DFT results

HSE06 predicts that AlIn4P4Sb (No. 44) (pressurized to 2 GPa) has a computed E_gap of 1.18 eV.
GFN1-xTB (tight binding) gives SnGeSi6 (No. 82) ((100) plane strained biaxially by -1.2%) a computed E_gap of 0.00 eV.
PBEsol+DMFT gives Sn4TiSSe9 (P3m1) a computed E_gap of 0.30 eV.
PBEsol0 predicts that CaCsI3 (No. 63) has a computed E_gap of 5.24 eV.
rev-vdW-DF2 gives FeMnSe2 (No. 115) (-1.5% uniaxial deformation along [001]) a computed E_gap of 0.00 eV.
PBEsol gives Bi5InCa2 (No. 139) a computed E_gap of 0.00 eV.
DD-r2SCANH gives C3BrN (No. 11) a computed E_gap of 6.35 eV.
GW (G0W0 from PBE) gives galena (PbS) (Fm-3m) (+1% biaxial strain in the (110) plane) a computed E_gap of 0.72 eV. When unstrained PbS (Fm-3m) is measured, the band gap is 0.42 eV (300 K).
TM predicts that In4N2AsSb (No. 25) has a computed E_gap of 0.00 eV.
HSE06+D3(BJ) gives Zr3HfSTe7 (No. 156) (pressurized to 1.5 GPa) a computed E_gap of 0.00 eV.
HISS gives Sn2NiAuCu (No. 156) (in the unit cell of CuAuAgSn2) a computed E_gap of 0.00 eV.
r2SCAN predicts that InCuCo4 (No. 216) (noncollinear tetrahedral spin configuration) has a computed E_gap of 0.00 eV.
LDA predicts that KHgN3O6 (R3) has a computed E_gap of 1.41 eV.
HSE06 gives B-Ta2O5 a computed E_gap of 4.66 eV. Experimentally, Ta2O5 (phase not stated) has a band gap of 4.0 eV (n-type).
r2SCAN+D3(BJ) predicts that C5H8Te3 (No. 15) (pressurized to 6 GPa) has a computed E_gap of 0.36 eV.
rev-vdW-DF2 gives PtSn2TiTe8 (No. 8) a computed E_gap of 0.00 eV.
r2SCAN+rVV10 predicts that AlSc2AgO5 (No. 156) has a computed E_gap of 0.66 eV.
HSE06 gives Cs3NbO8 (I-42m) (on the lattice of Rb3NbO8) a computed E_gap of 4.75 eV.
r2SCAN predicts that Zn2Ga2Co3 (No. 166) has a computed E_gap of 0.00 eV.
HISS gives CrNi3Se2S2 (Cmm2) a computed E_gap of 0.00 eV.
HSE06 gives Al2Ga2PAs3 (No. 156) a computed E_gap of 1.85 eV.
HISS gives Zn2HgBa (No. 160) a computed E_gap of 0.00 eV.
OFR2 predicts that MoNbSi (No. 62) has a computed E_gap of 0.00 eV.
r2SCAN+rVV10 gives W5Se6Te4 (No. 164) a computed E_gap of 0.00 eV.
HSE06 predicts that Cu2La2O5 (No. 55) ((001) plane strained biaxially by -2.4%) has a computed E_gap of 0.00 eV.
HSE06+D3(BJ) gives C20H20F6O4PS12 (No. 2) (pressurized to 0.5 GPa) a computed E_gap of 0.00 eV.
DD-RSH-CAM predicts that Hg4CdMgSe2Te4 (No. 5) has a computed E_gap of 2.09 eV.
HSE06 predicts that TaFe2Al (P4/mmm) has a computed E_gap of 0.00 eV.
GW (G0W0 from r2SCAN) predicts that Mg8TiSi3S16 (Pm) has a computed E_gap of 4.05 eV.
HSE06 predicts that Nb3TiSi2Sn2 (No. 164) (P-3m1-type order, 20% pairs of dissimilar atoms) has a computed E_gap of 0.00 eV.
Hartree-Fock predicts that S (No. 12) (pressurized to 4 GPa) has a computed E_gap of 4.74 eV. In the lab, S (native sulfur, Fddd) at ambient pressure shows a band gap of 2.6 eV (approximate).
HSE12s gives Al6CuPtIr (No. 99) a computed E_gap of 0.00 eV.